Computed values

Compound	Symmetry	System	Theory	Remark	First (lowest) phonon-scattering resonance frequency, from phase shifts, whether sharp or broad [THz]
monoclinic zirconium(IV) oxide	-	V_O, three-coordinate oxygen site, defect charge +2	PBEsol (partly with r²SCAN force constants) + T-matrix	not checked against measurements; the defect's scattering is probably a little low; a charged defect's resonance can depend on the cell's size; the host's anharmonic force constants fit less well than usual; a lower structure may have been missed; this charge state may not be the stable one	7.4
zinc-blende InAs	F-43m	Ga on In's site, neutral	PBEsol (partly with r²SCAN force constants) + T-matrix	not checked against measurements; the host's gap nearly or wholly closes in this functional	2.2
4H-SiC	P63mc	Cl on C's site, 4H polytype, hexagonal (h) C site, charge -1	PBEsol (partly with r²SCAN force constants) + T-matrix	not checked against measurements; the defect's scattering is probably a little low; a charged defect's resonance can depend on the cell's size; from a small supercell, whose images affect the defect strongly	5.8
diamond cubic Si	Fd-3m	interstitial Ti, charge +1, 3 unpaired electrons	r²SCAN + T-matrix	not checked against measurements; leaves out scattering by the defect's spin or reorientation	7.1